DFT results

formula & symmetry & functional & result \\
\hline
TlRhF4 & C2/c, #15 & r²SCAN & per-atom electron population of the occupied F(2p) states 5.5; occupied F 2p band centre relative to the VBM -4.62 eV \\
Na3NpO4(O2) & P21/c & r²SCAN & per-atom electron population of the occupied Np(6d) states 1.8; occupied Np 6d band centre relative to the VBM -4.03 eV; per-atom electron population of the occupied Np(5f) states 3.6; occupied Np 5f band centre relative to the VBM -2.51 eV; per-atom electron population of the occupied O(2p) states 4.5; occupied O 2p band centre relative to the VBM -2.99 eV \\
Ag2AlGeSe4 & I-4, #82 & r2SCAN+rVV10 & per-atom electron population of the occupied Ag(4d) states 9.8; band center ε_4d − EF of occupied Ag states -4.18 eV; per-atom electron population of the occupied Al(3p) states 1.7; per-atom electron population of the occupied Ge(4s) states 1.7; band center ε_4s − EF of occupied Ge states -8.37 eV; per-atom electron population of the occupied Ge(4p) states 2.0 \\
Na6ZnSn2 & C2/m & r²SCAN & per-atom electron population of the occupied Zn(3d) states 10; occupied Zn 3d band centre relative to the VBM -7.57 eV; per-atom electron population of the occupied Sn(5s) states 1.7; occupied Sn 5s band centre relative to the VBM -6.96 eV; per-atom electron population of the occupied Sn(5p) states 4.1; occupied Sn 5p band centre relative to the VBM -1.48 eV \\
AgIn12Bi6 & R-3, #148 & r2SCAN+rVV10 & per-atom electron population of the occupied Ag(4d) states 9.8; band center ε_4d − EF of occupied Ag states -5.07 eV; per-atom electron population of the occupied In(5s) states 1.3; band center ε_5s − EF of occupied In states -4.76 eV; per-atom electron population of the occupied In(5p) states 1.7; per-atom electron population of the occupied Bi(6s) states 1.8 \\
Li3PdGa3O8 & R-3m, #166 & r²SCAN & per-atom electron population of the occupied Pd(4d) states 7.9; occupied Pd 4d band centre relative to the VBM -3.42 eV; per-atom electron population of the occupied Ga(4s) states 0.5; occupied Ga 4s band centre relative to the VBM -5.42 eV; per-atom electron population of the occupied Ga(4p) states 0.7; occupied Ga 4p band centre relative to the VBM -3.70 eV \\
Zr4Ga3Ge & Pmm2 & r²SCAN & per-atom electron population of the occupied Zr(4d) states 3.0; band center ε_4d − EF of occupied Zr states -1.68 eV; per-atom electron population of the occupied Ga(4s) states 1.1; band center ε_4s − EF of occupied Ga states -6.61 eV; per-atom electron population of the occupied Ga(4p) states 2.4; band center ε_4p − EF of occupied Ga states -2.47 eV \\
K2BaRuO4 & I-4m2 & r²SCAN & per-atom electron population of the occupied O(2p) states 5.0; occupied O 2p band centre relative to the VBM -2.77 eV \\